Computed values

According to HSE06, the complex formed by a substitutional indium impurity at the hafnium site and an interstitial copper atom in monoclinic hafnium oxide (q = +1, S = 1/2, approximately C1 symmetry) has a net spin on all the Cu atoms of 0.65 electrons, a net spin on all the Hf atoms of 0.00 electrons, a net spin on all the In atoms of 0.00 electrons and a net spin on all the O atoms of 0.36 electrons.